Computed values

At the DFT-r2SCAN level, Ti at the Σ3 (111)[1-10] symmetric tilt grain boundary in bcc Mo (substituting for Mo, 5.82 solute atoms per nm²) (remark: the solute's site lies off the boundary plane) shows a smallest distance between an titanium atom and any molybdenum atom of 2.68 Å, a net atomic charge of the Ti solute from Bader analysis of 1.19 e and a Δδn (normal expansion, relative to clean GB) of 0.01 Å.